Simulation summary

formula	space group	system	theory	result
Sn2TiZr2Se10	No. 156	point defect Zr(Sn)^{0} (site 1 of 2), 45 atoms per supercell	r²SCAN+D3(BJ)	calculated HOMO-LUMO gap 0.109 eV
VCoO4	No. 63	point defect As(O) (2-fold site), 1 out of 24	DFT-PBEsol	calculated HOMO-LUMO gap 0.060 eV
ZnCd3Se2Te2	No. 38	point defect Bi(Te), 1 out of 8	DFT (LDA)	calculated HOMO-LUMO gap 0.000 eV
Sn3Mn2O8	No. 12	point defect P(O) (next to 3 Sn), 1 out of 16	HISS	calculated HOMO-LUMO gap 2.203 eV; total magnetization of the cell 19 μB; highest spin moment of any atom 4.378 μB